Computed values

diamond cubic elemental silicon, substitutional Br dopant (Br_Si) by DD-RSH-CAM => lower end of the stable charge-state range 0.00 e
ScAl7N8 (space group Cm), As on N's site, an ordered alloy, on the 2a site with 4 Al neighbours at a mean 1.94 Å by r2SCAN with HSE06 band edges (remark: a further charge may be stable) => lower end of the stable charge-state range 0.00 e
hexagonal molybdenum(IV) telluride, Y substituting for Mo (Y_Mo) by r2SCAN+rVV10 with HSE06 band edges (remark: a charge may not be stable; this method missed its lab check) => lower end of the stable charge-state range -3 e
rutile MgF2 (space group P42/mnm), interstitial Cl by DFT-HSE06 (remark: a lower state may be missing; a further charge may be stable; this method missed its lab check) => lower end of the stable charge-state range -1 e